Computed values

## 3C-SiC, Fe_Si defect, 3C polytype, charge 0, spin 2, about C3v symmetry, nucleus: C with 3 Si at 1.86 to 1.89 Å and 1 Fe at 1.97 Å, 1.97 Å from the atom with the most spin, mean of 3 alike
r2SCAN on HSE06 geometries results
remark: may be spin-contaminated
∫(ρ↑ − ρ↓) dV over the atom's Voronoi cell: 0.138 electrons